First-principles data

optB88-vdW//r²SCAN+rVV10 run on OH-terminated amorphous SiO2 (4.1 OH nm⁻²), reaction O-H* + Ru(EtCp)(dmpd) → O-Ru(dmpd)* + EtCpH (Ru(EtCp)(dmpd) = (2,4-dimethylpentadienyl)(ethylcyclopentadienyl)ruthenium), supercell area of 1.45 nm² (remark: r2SCAN+rVV10 missed its lab check on barriers; an approximate top, which may be no true saddle; one patch of a glass that a learned potential made; the saddle may be that of another motion; the slab has a lower form) finished: activation barrier from the adsorbed state = 1.18 eV, transition-state energy relative to the separated reactants = -0.26 eV
RPBE//r²SCAN+rVV10 run on Si(111), with one Br on each top Si atom, etch step (*Si)3SiBr + HBr(g) → (*Si)2SiBr2 + *SiH (HBr breaking the Si-Si back bond), 1.15 nm² cell (remark: r2SCAN+rVV10 missed its lab check on barriers; a lower path may exist) finished: activation energy from the adsorbed state = 4.60 eV, transition-state energy relative to the separated reactants = 4.66 eV, reverse activation barrier, E_a,rev = 1.33 eV, largest cumulative energy rise between any state and a later one on the reaction pathway = 4.66 eV